a (001) superlattice of rutile TiO2 and GeO2, 5 and 1 cation planes in turn, stress-free, space group C2/m, the ideal rutile cell's axes a ≤ b, single domain at 0 K and fixed strain; r2SCAN+rVV10 with PBEsol's Born charges and ε∞ (remark: this method missed its lab check; undoped rutile TiO2 comes out much too soft); mean zero-frequency dielectric permittivity ε(0) 141; static ε_r normal to the layers 144; static dielectric constant along a 139; static κ along the b axis 139; static relative permittivity along the c axis 144
reaction SiCH3* → CH3* + Si* on Si-terminated IrSi(011) (axes b < a < c); harmonic transition-state theory on rev-vdW-DF2 (remark: this method missed its lab check on barriers); log10 of the forward rate coefficient in s⁻¹ at 200 °C 0.1; log10 of the forward rate coefficient in s⁻¹ at 300 °C 2.2; log10 of the forward rate coefficient in s⁻¹ at 400 °C 3.8; log10 of the reverse reaction rate per site in s⁻¹ at unit coverages and 300 °C 1.4
amorphous mixed oxide of indium, gallium and zinc in the atomic proportions 1:4:1, 12 Zn atoms, quenched sample no. 1, free of defects; LAK on r2SCAN geometries (remark: such values missed their lab check; a learned potential made the glass); mean absolute ⁶⁷Zn quadrupolar coupling constant C_Q over all sites 23.4 MHz; ⁶⁷Zn QCC C_Q (mean magnitude over the 9 atoms with oxygen coordination number 4) 26.1 MHz; ⁶⁷Zn QCC C_Q (mean magnitude over the 3 atoms with oxygen coordination number 5) 15.3 MHz
wurtzite AlN, substitutional iron on the aluminum site (Fe_Al), neutral defect with 5 unpaired electrons; hybrid DFT (HSE06); on-site IFC of Fe (softest axis) 18.0 eV/Å²; intermediate principal value of the onsite force-constant tensor Φ_ii of the iron atom 20.3 eV/Å²; on-site force constant of Fe along the stiffest direction 20.3 eV/Å²